Computed values

amorphous Al2O3 with one added Mo atom, Fermi level at mid-gap | r2SCAN+rVV10 on r2SCAN geometries (remark: not checked against measurements; a learned potential made the glass; a higher charge may be more stable) | most stable charge state: 3 e
amorphous Al3O3N with one added Li atom, Fermi level at mid-gap | PBEsol on r2SCAN geometries (remark: not checked against measurements; a learned potential made the glass) | most stable charge state: 1 e
amorphous AlN with one added Mg atom, Fermi level at mid-gap | HSE06 on r2SCAN geometries (remark: not checked against measurements; a learned potential made the glass) | most stable charge state: 2 e
amorphous SiO2 with one added Cd atom, Fermi level at mid-gap | r²SCAN (remark: not checked against measurements; a learned potential made the glass; no lower charge was tried) | most stable charge state: 0.00 e
extra Na atom in PSG with P:Si = 1:8, Fermi level at mid-gap | r²SCAN (remark: not checked against measurements; the glass is a bond-switching model) | most stable charge state: 1 e
an extra Ru atom in amorphous Zn2SiO4, Fermi level at mid-gap | HSE06 on r2SCAN geometries (remark: not checked against measurements; a learned potential made the glass) | most stable charge state: 3 e
SiC in P63mc, No. 186, indium replacing silicon at the carbon-core 30° Shockley partial basal dislocation, 4H polytype, Burgers vector 1/3⟨1-100⟩, line along ⟨11-20⟩, glide plane (0001), core structure: glide set, with its core atoms paired along the line, one defect per 12.3 Å of line | HSE06 on r2SCAN geometries (remark: not checked against measurements) | most stable charge state (at the core, Fermi level at mid-gap): -1 e | most stable charge state (in the bulk, Fermi level at mid-gap): -1 e | transition level above the bulk valence band (0/-1, at the core): 1.03 eV | transition level above the bulk valence band (0/-1, in the bulk): 0.37 eV
Si in Fd-3m, V on Si's site at the 90° Shockley partial, Burgers vector 1/6⟨112⟩, line along ⟨110⟩, glide plane (111), core structure: glide set, with the double-period reconstruction, one defect per 15.4 Å of line | HSE06 on r2SCAN geometries (remark: not checked against measurements) | most stable charge state (at the core, Fermi level at mid-gap): -1 e | most stable charge state (in the bulk, Fermi level at mid-gap): -1 e | transition level above the bulk valence band (0/-1, at the core): 0.30 eV | transition level above the bulk valence band (0/-1, in the bulk): 0.23 eV
extra Tl atom in organosilicate glass (SiCOH) with CH2 as a quarter of its bridges, Fermi level at mid-gap | HSE06 on r2SCAN geometries (remark: not checked against measurements; the glass is a bond-switching model) | most stable charge state: 1 e
AlN in P63mc, No. 186, vacancy on the Al site at an a+c threading mixed dislocation (TMD), Burgers vector 1/3⟨11-23⟩, line along [0001], glide plane (1-100), lowest core structure found, one defect per 10.0 Å of line | HSE06 on r2SCAN geometries (remark: not checked against measurements) | most stable charge state (at the core, Fermi level at mid-gap): -1 e | most stable charge state (in the bulk, Fermi level at mid-gap): -2 e | transition level above the bulk valence band (+1/-1, at the core): 1.96 eV | transition level above the bulk valence band (-1/-3, at the core): 3.65 eV | transition level above the bulk valence band (+1/0, in the bulk): 1.02 eV | transition level above the bulk valence band (0/-1, in the bulk): 2.05 eV
single Zn atom inserted into an amorphous SiN:H network with 20 at.% H, Fermi level at mid-gap | DD-PBE0 on r2SCAN geometries (remark: not checked against measurements; the glass is a bond-switching model; no lower charge was tried; the guest binds to a flaw of the glass in some cells) | most stable charge state: 0.00 e
amorphous GeO2 with one added Mg atom, Fermi level at mid-gap | PBEsol on r2SCAN geometries (remark: not checked against measurements; a learned potential made the glass) | most stable charge state: 2 e